With BEEF-vdW, we obtain for CuNiRh [P4mm] a DOS within ~0.2 eV of E_F of 1.259 states/eV per atom, a spin polarization around the Fermi energy of -37.60 % and a largest atomic spin magnetic moment of 0.718 μ_B.